Calculated properties

Calculations on interstitial O atom in the vicinity of the a-SiO2/a-InGaZnO4 interface (depth of 1.1 Å in amorphous InGaZnO4 from interface 2, 3 In neighbor(s) in charge state +2, 1 Ga and 2 Zn neighbor(s) in charge state -2) with r2SCAN meta-GGA (remark: one site in one model; the glass itself may hold the carrier; the defect moves or rebonds away from this site; the same calculation in HSE06 missed its lab check) yield a transition level above valence band of amorphous InGaZnO4 (+1/0) of 0.28 eV.